- monoclinic W₂Mo₂S₃Te₅ [Pm], -1.5% axial strain in the [100] direction: DFT (r2SCAN) calculated band gap E_g 0.85 eV
- SnGeS₂, sheet, uniaxial strain of +1.5% in the sheet plane, transverse to the shortest primitive vector, no Poisson relaxation: HSE06@PBE calculated band gap E_g 1.52 eV